{"formula": "Zr5Mo", "sg": "C2/m, #12", "case": "(110) surface", "xc": "r2SCAN", "specific surface energy [J m-2]": 1.7}
{"formula": "In2Al3BiSb4", "sg": "R3m, #160", "case": "(11-23) surface", "xc": "r2SCAN+rVV10", "remark": "may be polar", "specific surface energy [J m-2]": 0.7}
{"formula": "LiCuFeSnS4", "sg": "I-4", "case": "(100) surface", "xc": "r2SCAN", "specific surface energy [J m-2]": 0.7}
{"formula": "Ti7MnFe16Si8", "sg": "R3m, #160", "case": "(10-14) surface", "xc": "r2SCAN", "specific surface energy [J m-2]": 2.6}